trigonal SnS2(0001)/tetragonal ZrO2(101) heterojunction by r2SCAN+rVV10 with HSE06 band edges => VBO (SnS2 − ZrO2) 0.419 eV, CBO (SnS2 − ZrO2) -2.99 eV
cubic InP(100)/tetragonal Cu2ZnGeTe4(100) heterojunction, fit 2 by r2SCAN+rVV10 with HSE06 band edges => VBO (InP − Cu2ZnGeTe4) -0.948 eV, CBO (InP − Cu2ZnGeTe4) 0.0441 eV
I41/a SrZnF4(112) on C2/c YNbO4(010) by r2SCAN+rVV10 with HSE06 band edges => VBO (SrZnF4 − YNbO4) -1.34 eV, CBO (SrZnF4 − YNbO4) 1.14 eV
cubic KBr(110)/cubic ZnSe(110) heterojunction by r2SCAN+rVV10 with HSE06 band edges => VBO (KBr − ZnSe) -1.27 eV, CBO (KBr − ZnSe) 1.90 eV
ZrSe2 on MoSeS by r2SCAN+rVV10 with HSE06 band edges => CBO (ZrSe2 − MoSeS) -0.547 eV
monoclinic Y2Si2O7(010)/monoclinic In2Ge2O7(010) interface, fit 2 by r2SCAN+rVV10 => work of separation W_sep 3.04 J/m², minimum distance across the interface d_min 2.14 Å, dipole potential step across the interface -1.66 eV
ZnxMg1−xSe (x = 0.75)/InxGa1−xP (x = 0.3125) heterostructure, pseudomorphic on Ge(110) by HSE06 with spin–orbit coupling (remark: this method failed a lab check: barrier for electrons) => CBO (In0.3125Ga0.6875P − Zn0.75Mg0.25Se) 0.0520 eV
Cr(110) on baddeleyite-structured HfO2(001) by r2SCAN+rVV10 with HSE06 band edges => barrier height ΦBn 1.55 eV
D019 ZrNi3 (P6_3/mmc, no. 194) by r2SCAN meta-GGA => B0 188 GPa
cubic Al(110)/cubic Li2S(111) interface by r2SCAN+rVV10 => minimum distance across the interface d_min 2.60 Å, dipole potential step across the interface 1.34 eV
In0.6875Ga0.3125As/In0.125Al0.8125Ga0.0625As0.625Sb0.375 on InP(001) by HSE06 with spin–orbit coupling => CBO (In0.125Al0.8125Ga0.0625As0.625Sb0.375 − In0.6875Ga0.3125As) 1.05 eV, VBO (In0.6875Ga0.3125As − In0.125Al0.8125Ga0.0625As0.625Sb0.375) 0.0470 eV, theoretical band gap of In0.6875Ga0.3125As 0.477 eV, theoretical band gap of In0.125Al0.8125Ga0.0625As0.625Sb0.375 1.58 eV
cubic LiCl(100)/cubic RuS2(100) heterojunction by r2SCAN+rVV10 with HSE06 band edges => VBO (LiCl − RuS2) -2.59 eV, CBO (LiCl − RuS2) 3.56 eV
tetragonal CuAlTe2(110)/cubic ZnTe(110) interface by r2SCAN+rVV10 => work of separation W_sep 0.934 J/m², minimum distance across the interface d_min 2.55 Å, dipole potential step across the interface 0.149 eV
P63/mmc Ti(0001) on Fm-3m NaI(100), fit 2 by r2SCAN+rVV10 with HSE06 band edges (remark: this method failed a lab check: a barrier's change between two metals on one substrate) => barrier height ΦBn 0.707 eV, barrier height ΦBp 3.76 eV
P63/mmc Zr(10-10) on Pnma LaBO3(101) by r2SCAN+rVV10 (remark: this method failed a lab check: work of separation) => work of separation W_sep 1.59 J/m²
orthorhombic MgB12C2 (Imma, no. 74) by rev-vdW-DF2 => magnetic moment 0.00 μB per atom